VNiO4 (C2/c); HSE06; bulk modulus 92.7 GPa; shear modulus in HSE06 61 GPa; Young's modulus in HSE06 150 GPa
WMnCa2O6 (R3); r2SCAN; bulk modulus 122 GPa; shear modulus 55 GPa; Young's modulus 144 GPa
V2GdO4 (Pnma); HSE06; bulk modulus 186.2 GPa; shear modulus in HSE06 99 GPa; Young's modulus in HSE06 252 GPa
Ti2Si2O7 (C2/m); r2SCAN; bulk modulus 175 GPa; shear modulus 75 GPa; Young's modulus 197 GPa